First-principles data

crystal & space group & case & method & result \\
\hline
Ruddlesden-Popper strontium orthotitanate & - & +3% shear strain between [110] and [001] & hybrid DFT (HSE06) & calculated minimum direct energy gap 3.688 eV; ΔE vs. the undeformed cell 2.847 meV per atom; shear stress component 2.240 GPa \\
orthorhombic Mg2AsN3 & Cmc2_1, No. 36 & +3.38% shear strain between [100] and [001] & DFT (r2SCAN) & calculated minimum direct energy gap 3.403 eV \\
BaCa3O4 & Pm-3m & on the lattice of SrCa3O4 & hybrid DFT (HSE06) & calculated minimum direct energy gap 3.489 eV; G_Hill 70.49 GPa; E_VRH 181.5 GPa; elastic tensor component C12 78.39 GPa; elastic tensor component C44 57.36 GPa; vt (polycrystal) 3.955 km/s \\
monoclinic Ag2In2STe3 & C2, No. 5 & - & HSEsol & calculated minimum direct energy gap 0.950 eV \\
orthorhombic Sc4P2SbAsO16 & Immm, No. 71 & +2.4% uniaxial strain along [010] & hybrid DFT (HSE06) & calculated minimum direct energy gap 2.820 eV; median photon energy hν for optical transitions 10.62 eV \\
orthorhombic ScIn3AlN5 & Imm2, No. 44 & +1% biaxial strain in the (001) plane & DFT (r2SCAN) & calculated minimum direct energy gap 0.939 eV \\
trigonal Mg4Cd4S7Se & P3m1, No. 156 & - & hybrid DFT (HSE06) & calculated minimum direct energy gap 2.830 eV; direction-averaged hole mass mh (harmonic mean) 0.644 mₑ \\
rhombohedral LaNi2TaO6 & R3, No. 146 & - & hybrid DFT (HSE06) & calculated minimum direct energy gap 4.801 eV; G_Hill 62.03 GPa; E_VRH 162.7 GPa; elastic tensor component C11 253.4 GPa; elastic tensor component C12 127.5 GPa; elastic tensor component C13 90.68 GPa \\